{"compound": "hydroxylated monoclinic HfO2(-111) surface (2.3 terminal OH/nm², 2.3 bridging OH/nm²)", "system": "surface O atom (bonded to H and Hf, and to Si of the adsorbate; donating an H bond to O; 0.1 Å below the adsorbate-free surface's top heavy atom) beside intact adsorbed SiBr4, surface coverage 0.76 nm⁻²", "method": "PBEsol ΔSCF on r2SCAN+rVV10 geometries", "remark": "its lab check passed, but had no case like this; partly dissociated, with a bond stretched by over 18%; at best metastable, as a reacted form is lower", "binding energy Eb of the oxygen 1s level with respect to the vacuum level of the surface without adsorbates (calibrated to one measured line) [eV]": 537.09, "O 1s CLS relative to the substrate component [eV]": 1.74}